Calculations on the (11$\bar{2}$0) facet of KLiPdCl$_{6}$ (potassium lithium palladium chloride) (space group No. 149) (6.3 Å film) with PBEsol yield an ionization energy of 7.1 eV.
With HSE06, we obtain for Hf substituting for Zr (site 2 of 2) in CaZr3N4 (space group P63/mmc) (1 in 18) a near-Fermi-level density of states (DOS, window half-width ≈ 0.4 eV) of 0.196 states/eV per atom.
With AM05, we obtain for the (001) facet of KAuS$_{3}$ (potassium gold sulfide) (space group No. 15) (10.3 Å film) a CBM depth below vacuum of 2.7 eV.
Calculations on the (111) facet of Ru-Rh compound RuRh$_{3}$ (space group No. 221) (8.7 Å film) with mBEEF (remark: doubtful) yield a near-Fermi-level density of states (DOS, window half-width ≈ 0.2 eV) of 1.310 states/eV per atom.
With vdW-DF2, we obtain for a $\mathrm{Pb_{Al}}$ center in Mg-Au-Zn-Al compound MgAu$_{4}$Zn$_{2}$Al (space group No. 166) (1 in 4) a near-Fermi-level density of states (DOS, window half-width ≈ 0.4 eV) of 0.268 states/eV per atom.
With HISS, we obtain for a film, in (101) orientation, of Ni-Cu-In compound NiCuIn$_{4}$ (about 7 Å thick ({111} on the underlying cubic axes), with Sn for the outermost In) a near-Fermi-level density of states (DOS, window half-width ≈ 0.2 eV) of 0.367 states/eV per atom.
Calculations on YSc$_{4}$GaN$_{6}$ (yttrium scandium gallium nitride) (space group No. 156) with r²SCAN0 yield a calculated E$_{g}$ of 2.2 eV.
Calculations on the (11$\bar{2}$0) facet of Zr$_{2}$C (zirconium carbide) (space group No. 166) (5.0 Å film) with HSE06 (remark: doubtful: it includes the strain energy of another functional's geometry) yield a surface energy σ of 2.6 J m⁻².
With r²SCAN, we obtain for the (100) facet of CaPtSiGe$_{2}$ (space group No. 107) (8.7 Å film) an average nearest-neighbour interatomic distance of 2.569 angstrom, a film thickness measured between the outermost atomic centers of 7.000 angstrom and a shortest interatomic distance of 2.334 angstrom.
Calculations on the Mg-Ir-Zn compound Mg$_{2}$Ir$_{3}$Zn$_{3}$ (space group No. 38) with r²SCAN-L yield a near-Fermi-level density of states (DOS, window half-width ≈ 0.4 eV) of 0.529 states/eV per atom.
Calculations on the (10$\bar{1}$0) facet of Ca-Mg-In compound Ca$_{3}$Mg$_{3}$In$_{2}$ (space group No. 189) (20.8 Å film) with r²SCAN yield a surface energy σ of 0.9 J m⁻².
With LDA, we obtain for K$_{3}$ReH$_{6}$ (potassium rhenium hydride) (space group No. 225) a largest single-site spin moment (m$_{max}$) of 0.692 Bohr magnetons.
Calculations on the (100) surface of PrCoGe3 (space group I4mm) (4.2 Å film) with PBEsol+SOC (remark: doubtful) yield a near-Fermi-level density of states (DOS, window half-width ≈ 0.2 eV) of 1.815 states/eV per atom, a largest single-site spin moment (m$_{max}$) of 1.946 Bohr magnetons and a largest orbital moment magnitude on any atom of 1.486 Bohr magnetons.
With PBEsol, we obtain for the Co-Pt compound Co$_{7}$Pt$_{6}$ (space group No. 166) a near-Fermi-level density of states (DOS, window half-width ≈ 0.4 eV) of 1.202 states/eV per atom, a spin polarization ratio near the Fermi energy of -71.92 %, a VRH shear modulus G of 69.82 GPa, a Hill Young's modulus E$_{H}$ of 191.8 GPa, a C11 of 361.8 GPa and a C12 of 215.0 GPa.
Calculations on a $\mathrm{V_{Sc}}^{0}$ center in ScInGaN$_{3}$ (scandium indium gallium nitride) (space group No. 12) (24-atom cell) with LDA (remark: doubtful: the moment doesn't fit the electron count, so bands are partly filled on this k-mesh) yield a total spin moment per cell of 0.548 Bohr magnetons and a largest single-site spin moment (m$_{max}$) of 0.207 Bohr magnetons.
With HSE06, we obtain for a $\mathrm{Si_{Al}}^{0}$ center in GdAl$_{2}$Si$_{2}$ (gadolinium aluminum silicide) (space group No. 164) (30-atom cell, from the pure elements) (remark: doubtful: it includes the strain energy of another functional's geometry) a defect formation energy of 0.9 eV.